{"formula": "reaction Mo(CH2CHCH2)Cp(CO)2* → Mo(CH2CHCH2)(CO)2* + (Cp)* on Mo(110) precovered with 4.6 O per nm²", "case": "1.75 nm² cell", "xc": "rev-vdW-DF2", "remark": "the barrier may be too high, as the path starts above the reactants' lowest state; DFT didn't follow the whole path", "length of the breaking Mo-C bond in the transition state [Å]": 2.30, "magnitude of the TS imaginary frequency with the slab atoms held fixed [1/cm]": 72, "net QTAIM charge on the adsorbate in the transition state [e]": -2.81, "zero-point energy correction to the forward activation energy [eV]": -0.13}